Simulation summary

- LiNbO3-type ZnSnO3, W_{Zn} center, 1 in 8: PBEsol substitution energy E_sub 2.4 eV
- CdCN2 (R-3m, no. 166), Mn_{Cd} center, 1 in 13: HSE06 (remark: doubtful: it includes the strain energy of another functional's geometry) substitution energy E_sub -1.4 eV